| Formula | Symmetry | System | Method | Result |
|---|---|---|---|---|
| rhombohedral LaScP$_2$ | R$\bar{3}$m, rhombohedral | fixed LaYP$_2$ cell | WC | density of states within about 0.2 eV of the Fermi energy 0.128 states/eV per atom |
| Ti2WSn | Cmcm | +0.75% shear strain between [010] and [001] | DFT-PBEsol | density of states within about 0.2 eV of the Fermi energy 0.409 states/eV per atom; strain energy per atom 0.178 meV atom⁻¹; stress in shear 0.441 GPa |
| hexagonal SrPd$_3$Cu$_2$ | P6/mmm, hexagonal | - | DFT-HSE06 | density of states within about 0.2 eV of the Fermi energy 0.226 states/eV per atom |
| orthorhombic Sc$_4$Te$_3$Se | Cmmm, orthorhombic | uniaxial strain ε = -2.4% along [100] | DFT-r2SCAN | density of states within about 0.2 eV of the Fermi energy 0.599 states/eV per atom; strain energy per atom 3.041 meV atom⁻¹; uniaxial stress σ (positive in tension) -1.766 GPa |